Computed values

| Formula | Case | Theory | Remark | Result |
|---|---|---|---|---|
| Hf3Si2 (100) (P4/mbm) covered by Nb3Al2C (100) (P4132) | - | r²SCAN+rVV10 | - | work of separation 4.69 J/m^2; minimum interfacial distance 2.21 angstrom; contact potential difference Φ(Nb3Al2C) − Φ(Hf3Si2) 0.77 eV |
| amorphous HfO2/CuFe interface | - | r²SCAN with HSE06 band edges | a learned potential made the glass; doubtful | Schottky barrier to the valence band 3.839 eV |
| SrMoO4 (101) (I41/a) covered by TaSe3 (001) (P21/m) | - | r²SCAN+rVV10 | this method failed a lab check: work of separation | work of separation 0.33 J/m^2 |
| substitutional Sn on the Si site at the PtSi(110)/Si(111) interface | 1.3 × 10¹⁴ atoms per square centimeter | DFT-HSE06 | an idealized interface; the same calculation in r2SCAN failed its lab check | relative energy when substituting for Si in the bulk-like region of Si (main interface site = 0) 0.95 eV; E_rel (substitutional, Si atomic layer 3, main interface site = 0) 0.77 eV; E(Si site, 1st atomic layer of PtSi) − E(main interface site) 0.00 eV; dopant energy on the Si sublattice deep inside PtSi, relative to the primary interface site 1.15 eV |